{"compound": "reconstructed clean monoclinic HfO2(001) in which each replaced O then gave way to 2 F, at 2.8 per nm²", "system": "recoil ejection of HfF from the surface, outward-normal kick to the whole HfF group incl. shared ligands, 4 Hf-O, 1 Hf-F and 1 F-Hf bonds to the surface, Hf 1.21 Å below the highest atom, 1.06 nm² cell, 0 K", "method": "r2SCAN", "mean length of its Hf-O bonds to the surface before the kick [Å]": 2.11, "initial length of the Hf–F bond to the surface [Å]": 2.13, "initial length of the F–Hf bond to the surface [Å]": 2.19, "Hf-F interatomic distance within the group, before the kick [Å]": 2.03, "sum of Bader charges over the group's atoms prior to recoil [e]": 1.91, "atoms-in-molecules (AIM) charge on the kicked Hf before the impulse [e]": 2.64}
{"compound": "the reaction CH3O* → HCHO* + H* on Hf/N-terminated HfN(100)", "method": "harmonic transition-state theory on optB88-vdW//rev-vdW-DF2", "remark": "the same calculation in rev-vdW-DF2 missed its lab check on barriers", "log10(k_f/s⁻¹) at 200 °C": -1.2, "log10(k_f/s⁻¹) at 300 °C": 1.1, "log10(k_f/s⁻¹) at 400 °C": 2.7, "log₁₀(k_−1/s⁻¹), reverse step, per site with θ = 1 for each reacting adsorbate, T = 300 °C": 3.0}
{"compound": "O_i in the interfacial region of HfSiO4 on Si(001)", "system": "0.8 Å into the Si from interface 2, the lower (001) face of Si against HfSiO4, bonded to 2 Si at charge 0, bonded to 1 Hf + 1 Si at charge -2, Fermi level at the VBM of Si, against O2 molecules", "method": "HISS", "remark": "one site in one model; includes a wider rearrangement of the stack; the defect moves or rebonds away from this site; its depth differs with its charge; not checked against measurements", "formation energy of the -2 charge state [eV]": -0.82}
{"compound": "OH-terminated Si(111) (one OH per surface Si atom)", "system": "O atom (in Cl2MoO2; bonded to Mo, and to 2 Si of the surface) of reacted MoO2Cl2 (split into Cl2MoO (on O) and O (on Si)), adsorbate coverage of 0.87 per nm²", "method": "PBEsol ΔSCF on r2SCAN+rVV10 geometries", "remark": "not checked against measurements; an idealized termination; other products may be lower", "O 1s binding energy shift relative to O bonded to Mo in gas-phase MoO2Cl2 [eV]": -2.36}
{"compound": "NH3* → NH2* + H* on EtCp-precovered Ru(10-15) (1.8 EtCp/nm²)", "system": "A = 1.69 nm²", "method": "harmonic transition-state theory on rev-vdW-DF2", "remark": "this method missed its lab check on clean surfaces' barriers", "log10(k_f/s⁻¹) at 200 °C": 5.6, "log10(k_f/s⁻¹) at 300 °C": 6.8, "log10(k_f/s⁻¹) at 400 °C": 7.7, "log₁₀(k_−1/s⁻¹), reverse step, per site with θ = 1 for each reacting adsorbate, T = 300 °C": -1.1}
{"compound": "atomic N on rutile GeO2(110) with no coadsorbates", "system": "0.93 adsorbates per nm²", "method": "HSE06-D3//r2SCAN+rVV10", "remark": "not checked against measurements; depends on the slab's thickness", "binding energy to the surface (negative if bound) [eV]": -1.07, "ΔE_ads relative to ½ N2(g) [eV]": 3.84}
{"compound": "cubic boron monoarsenide", "system": "substitutional Sc on the B site (Sc(B))", "method": "DD-RSH-CAM", "closest scandium–boron distance, charge state +1 [Å]": 2.31, "off-centre displacement of the Sc atom at charge +1 [Å]": 1.70, "closest scandium–arsenic distance, charge state 0 [Å]": 2.36, "off-centre displacement of the Sc atom at charge 0 [Å]": 1.22}
{"compound": "amorphous oxide of In and Zn in the atomic ratio 1:5", "system": "O atom (neighbours Zn at 1.92 Å (which has 4 O), Zn at 1.95 Å (3 O), Zn at 2.04 Å (4 O), Zn at 2.08 Å (4 O); 3.32 Å from the defect) at an O vacancy (charge 0; the missing O was bonded to 1 In and 3 Zn; nearest metals Zn at 1.7 Å, In at 1.8 Å, Zn at 2.1 Å, Zn at 2.2 Å and Zn at 3.2 Å), broadened by 1 eV, energy scale aligned to the experimental peak of ZnO", "method": "r2SCAN with half a core hole", "remark": "not checked against measurements; a learned potential made the glass; includes a lasting rearrangement of the glass", "oxygen K-edge photoabsorption cross section at peak 1 of 2 [Mb]": 1.14, "cross section at the 2nd of 2 maxima in the O K-edge NEXAFS [Mb]": 0.59}